Calculated properties

Calculations on α-PbO2-type GeO2 (Pbcn) with GGA-PBEsol yield a formation energy per atom of -1.7 eV/atom. When GeO2 (amorphous) is measured, the formation enthalpy is -128.3 kcal/mol (298 K, glass).

Calculations on the (11-20) surface of AgTlO2 (R-3m) (6.9 Å film) with r2SCAN+D4 yield a computed E$_{g}$^dir of 0.306 eV.

Calculations on the tetragonal AgTaO$_{3}$(1 0 0) surface (8.3 Å thin film) with GGA-PBEsol yield a specific surface energy of 1.1 J/m^2.

With r2SCAN meta-GGA, we obtain for Ag$_{6}$Al (R-3, #148) a DOS within ~0.4 eV of E$_{F}$ of 0.270 states/eV per atom.

With HSE06 hybrid DFT, we obtain for Mg substituting for Sc in CaScPt2Ga2 (P-3m1) (1 in 6) a DOS within ~0.4 eV of E$_{F}$ of 0.441 states/eV per atom.

Calculations on the CoTi$_{2}$S$_{4}$(0 0 1) surface (C2/m, #12) (15.3 Å thin film) with HSE06 hybrid DFT yield a computed band gap of 0.0 eV.

With MS-PBEl, we obtain for neutral interstitial carbon in CaY$_{8}$ (I4/mmm, #139) (27-atom supercell) a DOS within ~0.4 eV of E$_{F}$ of 1.611 states/eV per atom.

With r2SCAN meta-GGA, we obtain for a neutral C vacancy in Nb2V2CN3 (P3m1) (32-atom cell, from the pure elements) a defect formation energy of 1.1 eV.

With HISS, we obtain for CdI2-type VBr$_{2}$ (remark: not the ground state; doubtful: the k-points may have missed a band edge, or a crossing of bands) a computed band gap of 5.1 eV.

Calculations on a neutral native yttrium interstitial in LaYSc$_{6}$ (P-6m2, #187) (24-atom supercell) with HSE06 hybrid DFT yield a DOS within ~0.4 eV of E$_{F}$ of 1.048 states/eV per atom.

With HSE06 hybrid DFT, we obtain for neutral interstitial neon in In$_{2}$STe$_{2}$ (Fdd2, #43) (30-atom supercell) a largest atomic shift in the host crystal of 0.290 Å.

Calculations on a (110) film of Ba2Pt3 (about 7 Å thick, with Ag for the outermost Pt) with r2SCAN meta-GGA yield a work function of 2.8 eV.